Computed values

adsorbed methanol on the bare (110) surface of niobium, coverage 0.81 per nm², intact by vdW-DF2 (remark: at best metastable, as a reacted form is lower in r2SCAN+rVV10) => shortest adsorbate–surface O–Nb distance 2.53 angstrom